DFT results

r²SCAN+rVV10 run on wurtzite-type ZnO(0001) after fluorination to 5.6 bridge-bonded F nm⁻² and subsequent adsorption of 1.8 HF nm⁻², 1.08 nm² surface cell (remark: a rebuilt layer, which a real surface needn't reach; from a provisional projection; the polar slab has an unscreened field) finished: mean ICOHP of the intact back bonds to Zn before the modification (lifted surface O bonded to 1 H of the added atoms) = -2.05 eV, mean ICOHP of the intact back bonds to Zn after the modification (lifted surface O bonded to 1 H of the added atoms) = -1.72 eV